[DFT (LDA)] Na2SiO3 (Cmc21), neutral vacant sodium site, 36-atom simulation cell: net spin moment of the cell = 0.994 μB, largest spin moment on one atom = 0.128 μB
[DFT-r2SCAN] orthorhombic PtSi (Pnma), (001) surface, 9.0 Å film: work function = 4.9 eV [experimental value: PtSi (Pnma): work function = 5.4 eV (approximate mid-value of reported values)]
[PET-MAD-S 1.6 (machine-learned potential)] Zr3WRu2Si3 (Amm2), (010) face, 5.9 Å slab: surface energy = 2.6 J/m²
[DFT-r2SCAN] L10 PdZn (P4/mmm), (101) surface, 13.3 Å film: density of states within about 0.2 eV of the Fermi level = 0.276 states/eV per atom
[DFT-PBE] SnGe6Si (P3m1), tin-site aluminum, site fraction 1/4 (remark: doubtful): density of states within about 0.4 eV of the Fermi level = 0.087 states/eV per atom
[rev-vdW-DF2] δ-WN (P-6m2), (11-20) face, 4.3 Å slab: work function = 4.7 eV [experimental value: WN (phase not stated): work function = 5 eV]
[DFT-PBEsol] FePt, film, in (110) orientation,, t ≈ 8 Å, outermost Fe atoms replaced with Ni: mean distance to the nearest neighbour = 2.534 Å, height between the outermost atoms = 5.585 Å, distance from a replaced site to the nearest atom of the rest of the film = 2.514 Å
[PET-OMat-S (machine-learned potential)] CsRbPdCl6 (F-43m), neutral vacant rubidium site, supercell size: 36 atoms, reference: pure elements: defect formation energy = 4.9 eV
[DFT-r2SCAN] Al6P3SbAs2 (Pm): hole mass (harmonic mean over directions) = 0.321 m_e, energy of mixing from Al2PAs and Al2PSb in the Pm structure = 14.10 meV/atom
[PBE+D3(BJ)] Sb4SSe2Te3 (Cm), sheet, 2 layers: mean distance to the nearest neighbour = 2.874 Å, height between the outermost atoms = 17.09 Å, mean spacing of the layers = 9.755 Å
[DFT-PBE] Li2ZnSnSe4 (I-4), zinc-site iron, site fraction 1/4: substitution energy = 1.3 eV
[DFT-PBEsol] Zr2IrAuSn2 (R3m): calculated widest gap near the Fermi level = 1.177 eV, calculated gap between filled and empty levels = 1.177 eV